First-principles data

the reaction Rh(CH2CHCH2)(CO)2* → Rh(CH2CHCH2)(CO)* + CO* on Si-terminated MnP-type RhSi(011) (axes b < a < c) precovered with 12.6 H per nm² (1.58 nm² cell) was studied in RPBE//rev-vdW-DF2 (remark: the surface itself rearranges; the layer rearranges into a higher form than its reference, and a lower one may exist; no saddle was found on the path; the clean surface's value is doubtful), where its change in energy of the proposed path's highest point on going from the clean to the covered surface, both measured from the gas equals 2.13 eV.